1. Ba2AuCu, (11-20) film, about 9 Å thick: DFT (r2SCAN) work function 2.53 eV
2. Ba2ZnSn (Fm-3m), (110) surface, 5.8 Å film: DFT (r2SCAN) (remark: doubtful) work function 2.46 eV
3. Ru3Ir2NiAl2, (110) film, about 8 Å thick (on the ordered crystal's own axes): DFT (PBEsol) work function 5.09 eV
4. CrSeI (Pmmn), isolated sheet, 1-layer: HLE17 (remark: doubtful) work function 7.14 eV
5. rocksalt BiGd, (001) facet, film thickness 12.6 Å: hybrid DFT (HSE06) work function 4.00 eV
6. ZrNbRuC (P-6m2), (11-20) surface, 6.2 Å film: hybrid DFT (HSE06) work function 3.45 eV
7. WNb, film with its surfaces parallel to the (010) planes, film thickness ~11 Å, {100}-oriented with respect to the parent cubic axes: HISS work function 3.68 eV
8. Nb4Mn5Al (P4/mmm), (110) surface, 4.3 Å film: DFT (r2SCAN) (remark: doubtful) work function 4.35 eV